Calculated properties

[r2SCAN+rVV10] bare (001) surface of monoclinic WO3, etch step CF4(g) → CF3 (on 1 O) + F (on 1 W) (CF4 breaking its C-F bond), 1.08 nm² slab cell: r(F-C) at the TS, bond broken = 2.39 Å, lower bound on the imaginary frequency of the first-order saddle point = 176 1/cm
[r2SCAN+rVV10] bare WC(0001), ending in W, etch step CHF3(g) → CHF2 (on 3 W) + F (on 3 W) (CHF3 breaking its C-F bond), 0.88 nm² cell: r(F-C) at the TS, bond broken = 1.84 Å, lower bound on the imaginary frequency of the first-order saddle point = 561 1/cm
[r2SCAN+rVV10] clean bixbyite-type Y2O3(111), etch step CH3F(g) → CH3 (on 1 O) + F (on 3 Y) (CH3F breaking its C-F bond), A_cell = 1.94 nm²: scissile F–C bond length in the transition structure = 2.06 Å, lower limit on the imaginary-mode frequency νi at the saddle point = 536 1/cm